DFT results

crystal  symmetry  system  method  max. atomic spin moment m_s [μ_B]
NiRhF6  R-3  (10-10) slab, d_slab = 5.7 Å  hybrid DFT (HSE06)  1.794
MoSCl3  P-1  -  r2SCAN+rVV10  0.762